Computed values

KSnAlF6 (space group P1, No. 1) / AM05 (remark: doubtful) / directionally averaged hole effective mass (harmonic mean) 2.173 m_0
SrCaIn4O8 (space group F-43m, No. 216) / MGGAC (remark: doubtful) / directionally averaged hole effective mass (harmonic mean) 2.088 m_0
Tl2PdClBr3 (space group Amm2) / SCAN+rVV10 / directionally averaged hole effective mass (harmonic mean) 0.491 m_0
Al5P2As3 (space group Imm2, No. 44) / vdW-DF-C09 / directionally averaged hole effective mass (harmonic mean) 0.322 m_0
Sr4Br7Cl (space group P-43m, No. 215) / PBEsol+D3(BJ) / directionally averaged hole effective mass (harmonic mean) 0.875 m_0
SrSn4Se2S3 (space group Imm2, No. 44) / r2SCAN (remark: doubtful) / directionally averaged hole effective mass (harmonic mean) 0.113 m_0
Zn4S3Te (space group Cm, No. 8) / r2SCAN (remark: doubtful) / directionally averaged hole effective mass (harmonic mean) 0.375 m_0
GaAlB2As3P (space group Pm, No. 6) / r2SCAN / directionally averaged hole effective mass (harmonic mean) 0.218 m_0 / largest normal-mode wavenumber at the simulation cell's Brillouin-zone center 677.5 cm-1 / energy of mixing ΔE_mix (reference states: GaAlB2P4 and GaAlB2As4, both in space group Pm) -29.25 meV/atom
CaZn2P2 (space group P-3m1, No. 164) / PBEsol / directionally averaged hole effective mass (harmonic mean) 0.217 m_0
Mg3ZnSe2Te2 (space group Amm2, No. 38) / r2SCAN (remark: doubtful) / directionally averaged hole effective mass (harmonic mean) 0.434 m_0
AgCN (space group P6mm, No. 183) / rVV10 (remark: doubtful: it relaxed to a cell whose proportions differ from the given one's by over 8%) / directionally averaged hole effective mass (harmonic mean) 1.352 m_0 / elastic stiffness coefficient c11 24.21 GPa / elastic stiffness coefficient c12 9.49 GPa / elastic stiffness coefficient c13 6.18 GPa / elastic stiffness coefficient c33 468.0 GPa
In2TeS4 (space group I4/m, No. 87) / PBEsol (remark: doubtful) / directionally averaged hole effective mass (harmonic mean) 2.144 m_0
Au2In2Se3S (space group Pm, No. 6) / LDA / directionally averaged hole effective mass (harmonic mean) 0.580 m_0
Ca3MoO6 (space group C2/m, No. 12) / PBEsol (remark: doubtful) / directionally averaged hole effective mass (harmonic mean) 4.154 m_0
K2TlAsCl6 (space group R3, No. 146) / LDA / directionally averaged hole effective mass (harmonic mean) 0.394 m_0
CsMgTlF4 (space group I4mm, No. 107) / AK13 / directionally averaged hole effective mass (harmonic mean) 1.522 m_0
NaCuHgHfSSe3 (space group P1, No. 1) / PBEsol / directionally averaged hole effective mass (harmonic mean) 1.376 m_0 / isotropic shear modulus μ (Hill approximation) 9.48 GPa / Hill Young's modulus EH 26.51 GPa / Poisson's ratio (Hill) 0.398 / longitudinal wave velocity of the polycrystalline aggregate 3.076 km s⁻¹
Na4AgI5 (space group Immm, No. 71) / mTASK (remark: doubtful) / directionally averaged hole effective mass (harmonic mean) 1.242 m_0
Ba2Sr2As2O (space group I4/mmm) / LDA / directionally averaged hole effective mass (harmonic mean) 0.215 m_0
CaMg5As4 (space group P-3m1, No. 164) / PBEsol / directionally averaged hole effective mass (harmonic mean) 0.201 m_0 / isotropic shear modulus μ (Hill approximation) 30.79 GPa / Hill Young's modulus EH 77.76 GPa / elastic stiffness coefficient c11 101.9 GPa / elastic stiffness coefficient c12 43.59 GPa
Nb2S5 (space group P21/m) / rVV10 (remark: doubtful) / directionally averaged hole effective mass (harmonic mean) 0.510 m_0
Ge2Y2S5 (space group P-3m1) / BEEF-vdW / directionally averaged hole effective mass (harmonic mean) 1.150 m_0 / isotropic shear modulus μ (Hill approximation) 15.66 GPa / Hill Young's modulus EH 40.41 GPa / elastic stiffness coefficient c11 93.31 GPa / elastic stiffness coefficient c12 23.84 GPa
YLu3O8 (space group Cm, No. 8) / r2SCAN (remark: doubtful) / directionally averaged hole effective mass (harmonic mean) 2.091 m_0
Y3Sc2InN6 (space group P2/m, No. 10) / vdW-DF2 / directionally averaged hole effective mass (harmonic mean) 0.433 m_0
MgAl2SnAs4 (space group I-42m, No. 121) / r2SCAN / directionally averaged hole effective mass (harmonic mean) 0.248 m_0 / largest normal-mode wavenumber at the simulation cell's Brillouin-zone center 353.5 cm-1
RbBrCl2 (space group R-3m, No. 166) / LDA (VWN) / directionally averaged hole effective mass (harmonic mean) 1.753 m_0
Sc3In2AlN6 (space group Amm2, No. 38) / PBEsol (remark: doubtful) / directionally averaged hole effective mass (harmonic mean) 0.579 m_0
Zn7Se2Te5 (space group R3m, No. 160) / N12 / directionally averaged hole effective mass (harmonic mean) 0.237 m_0
Sn4Zn2S3Se3 (space group P3m1, No. 156) / AM05+U / directionally averaged hole effective mass (harmonic mean) 0.396 m_0
RbSbTe2 (space group R3m, No. 160) / PBEsol / directionally averaged hole effective mass (harmonic mean) 0.979 m_0 / isotropic shear modulus μ (Hill approximation) 14.94 GPa / Hill Young's modulus EH 38.10 GPa / elastic stiffness coefficient c11 46.28 GPa / elastic stiffness coefficient c12 18.26 GPa
TaNbN2 (space group Pmm2, No. 25) / r2SCAN (remark: doubtful) / directionally averaged hole effective mass (harmonic mean) 0.193 m_0
InAlPSb (space group P222_1, No. 17) / r2SCAN / directionally averaged hole effective mass (harmonic mean) 0.175 m_0